Simulation summary

Crystal & Space group & Case & Functional & Density ρ [g/cc] & Average nearest-neighbor distance [angstrom] & Unit-cell parameter a [angstrom] & Lattice constant c [angstrom] & Mean interatomic distance between boron and its 5 nearest neighbouring atoms [angstrom] & Mean interatomic distance between carbon and its 5 nearest neighbouring atoms [angstrom] \\
\hline
Sr$_2$Pt$_6$BC & P4mm & 1:1 superlattice & DFT-r2SCAN & 13.86 & 2.284 & 4.034 & 10.07 & 2.198 & 2.155 \\